First-principles data

* BaSbAsO6 (P312): DD-PBE0 calculated energy gap 6.25 eV